Simulation summary

Crystal, Symmetry, Case, Theory, Remark, Result
Sr2CaYMg8Pt4, Cm, -, PET-OMat-S (machine-learned potential), -, E_f -0.63 eV/atom
Ag3CuS8Si2Zn2, No. 1, -, PET-OMat-S+D3(BJ) (machine-learned potential), -, incompressibility 72 GPa
Te4Ti3, -, "slab cut parallel to the (110) plane, slab thickness of about 7 Å", LDA, -, workfunction 4.64 eV
As2NiY2(11-20) surface, No. 194, d_slab = 6.1 Å, r2SCAN, -, electron affinity (EA) 3.68 eV
TiPt2Ga, P63/mmc, "(10-10) surface, 10.9 Å film", PBEsol, -, surface energy σ 2.36 J m-2
NbO5V, No. 62, "Sc atom occupying a Nb lattice site, 1-in-4 replacement", HSE06, doubtful, computed largest Eg near the Fermi energy 1.323 eV
Pd12Ti3Zr, No. 164, -, HSE06, -, computed energy gap 0.00 eV
Co4Mo, No. 12, -, PBEsol, -, N(E) within ~0.4 eV of EF 1.352 states/eV per atom; spin polarization around the Fermi energy -19.23 %; G_VRH 120.4 GPa; Hill-averaged Young's modulus 311.1 GPa; max. atomic spin moment ms 0.945 Bohr magnetons; polycrystalline Poisson's ratio ν (Hill average) 0.292